First-principles data

Au2NiIn in I-4m2, no. 119 was studied in HSE06 hybrid DFT, where its calculated band gap Eg equals 0.00 eV.